Calculated properties

Compound & Symmetry & Theory & Remark & Formation enthalpy [eV/atom] \\
\hline
Hg4 Se1 Sn1 Te4 & Imm2 & optB88-vdW & - & -0.2 \\
Cu1 In2 Sb1 Se2 & I4̄m2 & PBEsol & - & -0.2 \\
Al1 B2 In1 Sb4 & I4̄2m & LAK & - & 0.3 \\
NbMo2Pt2Al6 & Cm & PBEsol & - & -0.3 \\
SbAl4PAs4 & R3m & LDA & - & -0.3 \\
TiTaMoCo & Imm2 & PBEsol & - & -0.1 \\
Ba1 Cd1 F8 H4 & F222 & r2SCAN & - & -2.4 \\
Ca1 N2 Zr1 & I4₁/amd & HSE06 & - & -1.5 \\
Be2 Cd3 S4 Te1 & R3m & PET-OMat-S (machine-learned potential) & - & -0.6 \\
As1 F6 Na2 Rb1 & Fm3̄m & PBEsol & - & -2.3 \\
LaPdSn2 & Cmcm & vdW-DF & doubtful: it includes the strain energy of another functional's geometry & -0.6 \\
As3TeS2 & P-3m1 & r2SCAN+D3(BJ) & - & -0.1 \\